{"formula": "NaVO3·H2O", "sg": "Pna21, #33", "xc": "an optimally tuned hybrid (PBE-based)", "calculated smallest vertical gap minus fundamental gap at the optimally tuned hybrid level [eV]": 0.15, "tuned fraction of short-range exact exchange [%]": 21.2, "quadratic spread of the Wannier function used to tune the functional [Å²]": 1.11}
{"formula": "cubic perovskite strontium hafnate", "xc": "an optimally tuned hybrid (PBE-based, with a spin-orbit correction)", "calculated smallest vertical gap minus fundamental gap at the optimally tuned hybrid level [eV]": 0.18}
{"formula": "RbGaO2", "sg": "I-42d, #122", "xc": "an optimally tuned hybrid (PBE-based, with a spin-orbit correction)", "calculated smallest vertical gap minus fundamental gap at the optimally tuned hybrid level [eV]": 0.03}
{"formula": "RbK3Se4", "sg": "C2, #5", "xc": "an optimally tuned hybrid (PBE-based, with a spin-orbit correction)", "calculated smallest vertical gap minus fundamental gap at the optimally tuned hybrid level [eV]": 0.13}
{"formula": "Sr2La3H13", "sg": "C2, #5", "xc": "an optimally tuned hybrid (PBE-based, with a spin-orbit correction)", "calculated smallest vertical gap minus fundamental gap at the optimally tuned hybrid level [eV]": 0.23}
{"formula": "Sc2O2Se", "sg": "P-3m1, #164", "xc": "an optimally tuned hybrid (PBE-based, with a spin-orbit correction)", "calculated smallest vertical gap minus fundamental gap at the optimally tuned hybrid level [eV]": 0.78}
{"formula": "BaSc2Se4", "sg": "Pnma", "xc": "an optimally tuned hybrid (PBE-based, with a spin-orbit correction)", "calculated smallest vertical gap minus fundamental gap at the optimally tuned hybrid level [eV]": 0.00}
{"formula": "Ag2S", "sg": "Cmcm", "xc": "an optimally tuned hybrid (PBE-based, with a spin-orbit correction)", "calculated smallest vertical gap minus fundamental gap at the optimally tuned hybrid level [eV]": 0.17}